Computed values

DFT (r2SCAN) gives ordered Cs₂Cd₀.₅Zn₀.₅Pb (space group C2/m) an energy separation between the two highest valence bands of 0.33 eV.
r2SCAN+rVV10 gives SnTl₆Br₈ (space group R3̄) an energy separation between the two highest valence bands of 0.47 eV.
r2SCAN+U gives MnBi₂F₁₁ (space group C2/c) a mean Bader charge on bismuth atoms of 2.50 e, a mean Bader charge on manganese atoms of 2.28 e and a mean Bader charge on fluorine atoms of -0.66 e.
DFT (r2SCAN) predicts that NpNa₅S₅ (space group C2/m) has an atomic volume of 24.3 A^3/atom.
DFT (r2SCAN) gives Rh₄Ni (space group I4/m) a spontaneous magnetization of 0.31 T and a spin polarization at the Fermi level of -2 %.
DFT (r2SCAN) gives MgIr4Zn2Ge (space group P4/mmm) a nearest-neighbour bond length d(Ir–Ge) of 2.58 Å, a nearest-neighbour bond length d(Ir–Zn) of 2.58 Å and a nearest-neighbour bond length d(Mg–Ir) of 2.65 Å.
r2SCAN+rVV10 predicts that TiAg₃Se₄ (space group P4̄3m) has a bulk modulus of 24 GPa.
r2SCAN+rVV10 predicts that RuTlCl₆ (space group C2/c) has an atomic volume of 25.7 A^3/atom.
DFT (r2SCAN) gives Pa₂AcCeO₈ (space group I4̄m2) an electron effective mass mn* (density of states) of 9.4 m_e, an effective density of states in the conduction band at 300 K of 7.2e+20 cm⁻³, an energy of the next same-spin conduction band above the lowest conduction band of 0.05 eV, a spin splitting between the conduction band edges of 0.02 eV, an effective hole mass of 18 m_e and a density-of-states mass md* for holes of 12 m_e.
DFT (r2SCAN) predicts that In₂TlKBr₄ (space group P2/m) has a band gap Eg neglecting spin-orbit coupling (r2SCAN) of 1.97 eV.
r2SCAN+U gives Cs3Mn3V4O16 (space group P-1) a spontaneous magnetization of 0.32 T.
DFT (r2SCAN) predicts that Fe₃AsN (space group I4/mcm) has an electronic density of states at the Fermi level N(EF) of 0.48 per eV per atom.
r2SCAN+rVV10 predicts that PaHSeI (space group R3m) has an EFG tensor eigenvalue Vzz for I of 5.57 ×10²¹ V/m², an iodine electric field gradient (EFG) asymmetry parameter of 0.00, a magnitude of CQ(I) of 92.6 MHz and a maximum iodine nuclear quadrupole resonance (NQR) frequency of 27.8 MHz.
DFT (r2SCAN) gives YAu6Si2 (space group P4/mmm) an yttrium 4d occupation number per atom of 2.1, a barycentre of the filled part of the Y 4d band referenced to the Fermi energy of -3.22 eV, a gold 5d occupation number per atom of 9.7, a barycentre of the filled part of the Au 5d band referenced to the Fermi energy of -4.94 eV, a silicon 3p occupation number per atom of 3.1 and a barycentre of the filled part of the Si 3p band referenced to the Fermi energy of -4.63 eV.
GW (G₀W₀@r2SCAN) gives MoCa₂O₅ (space group C2) a computed bandgap energy of 5.24 eV.
DFT (r2SCAN) predicts that Ru₄MnTa₃ (space group Pmmm) has a plasma energy of 3.25 eV, an RMS Fermi velocity of 3.97 ×10⁵ m/s, a ρλ of 20.7 ×10⁻¹⁶ Ω m², a minimum plasma frequency of 1.72 eV, a largest intraband plasma frequency of 4.01 eV and a figure of merit ρλ along the optimal transport axis of 13.5 ×10⁻¹⁶ Ω m².